DFT results

The reaction PH2C(CH3)3(g) → PHC(CH3)3* + H* (dissociative adsorption) at two bonded surface atoms (bare Si and bare Si) on otherwise H-covered Si(110) (1.25 nm² cell) was studied in transition-state theory on HSE06-D3(BJ)//r2SCAN+rVV10 with a CCSD(T) cluster correction (remark: r2SCAN+rVV10 missed its lab check on barriers), where its log10 of the rate constant of crossing the barrier in s⁻¹ (from the adsorbed state, 400 °C) equals 6.6, its log10 of the rate constant of crossing the barrier in s⁻¹ (from the adsorbed state, 600 °C) equals 8.1, its log10 of the rate constant of crossing the barrier in s⁻¹ (from the adsorbed state, 800 °C) equals 9.1 and its log10 of the rate constant of crossing the barrier in s⁻¹ (from the adsorbed state, 1000 °C) equals 9.8.